Formula & Symmetry & Theory & Remark & DOS within ~0.2 eV of E$_{F}$ [states/eV per atom] \\
\hline
Ti2CS & P63/mmc & DFT-LDA & doubtful & 0.271 \\